DFT results

HSE06+BSE predicts that Mg5ZnO6 (R32) (+1% biaxial strain in the (0001) plane) has an index of refraction at 589 nm (excitons included) of 1.845.
r²SCAN predicts that calcium silver germanide (CaAg2Ge) (R-3m) has an average DOS within approximately ±0.2 eV of the Fermi level of 0.263 states/eV per atom, a mean Fermi velocity ⟨vF⟩ of 7.366 10⁵ m/s, a ħω_p (directional average) of 4.159 eV, an intraband plasma frequency ωp (E ∥ ab) of 4.699 eV, a ħω_p,c of 2.778 eV and a direction-averaged ρλ of 22.26 10⁻¹⁶ Ω m².
r²SCAN predicts that intermetallic MnPt3 (Pm-3m) (on the lattice of MnFe3) (remark: without LO-TO splitting) has an ω_max(Γ) of 293 cm⁻¹.
optB88-vdW gives barium cadmium hydride (Ba2CdH6) (Fm-3m) a hole effective mass (harmonic mean over directions) of 0.347 mₑ, a Hill-averaged shear modulus GH of 26.64 GPa, a VRH-averaged elastic modulus E of 65.59 GPa, a c11 of 75.94 GPa and a c12 of 23.02 GPa.
SevenNet-0 (machine-learned potential) gives LiIn3Sb2Te2 (P-4m2) a Hill-averaged shear modulus GH of 10.71 GPa, a VRH-averaged elastic modulus E of 28.43 GPa, a c11 of 47.63 GPa, a c12 of 17.45 GPa, a c13 of 21.20 GPa and a c33 of 33.69 GPa.
LDA gives strontium silver fluoride (SrAgF4) (I4/mcm) an average DOS within approximately ±0.4 eV of the Fermi level of 0.449 states/eV per atom.
r²SCAN gives YScV2O8 (I-4) an effective mass of electrons of 2.15 mₑ.
HISS gives CuIn3Sb2Te2 (P-4m2) a computed minimum direct energy gap of 0.899 eV.
GGA-PBEsol gives Mg2Sc2MoWO8 (C2/m) (+1.5% uniaxial strain along [010], other dimensions held) (remark: not the ground state) a frequency of the lowest Γ-point optical mode (negative values denote imaginary frequencies) of -353.3 cm⁻¹.
GGA-PBEsol gives YSc2AlInN5 (Cm) an effective mass of electrons of 0.41 mₑ.
r2SCAN+SOC gives intermetallic AuPt (Pmmn) a computed energy gap of 0.0 eV. Experimentally, Au0.5Pt0.5 (alloy) has a band gap of 0 eV (metallic, no gap).
SevenNet-l3i5 (machine-learned potential) predicts that intermetallic MgTaNi2 (P4/mmm) (remark: without LO-TO splitting) has an ω_max(Γ) of 228 cm⁻¹.
GGA-PBEsol predicts that Sc2Al2GeO8 (C2/m) has an effective mass of electrons of 0.56 mₑ.
GGA-PBEsol gives Cu3VS3Se (R3m) (+1.5% uniaxial strain along [11-20], other dimensions held) a strain energy per atom of 1.078 meV atom⁻¹ and a uniaxial stress (tension positive) of 1.183 GPa.
vdW-DF-cx predicts that intermetallic Fe2IrAu (C2/m) has an average DOS within approximately ±0.4 eV of the Fermi level of 0.886 states/eV per atom, a spin polarization near EF of -31.49 % and a largest local spin magnetic moment μ_spin of 2.891 μB.
r²SCAN gives Ag3H2F (Immm) (at 1.5 GPa) a frequency of the lowest Γ-point optical mode (negative values denote imaginary frequencies) of -87.69 cm⁻¹.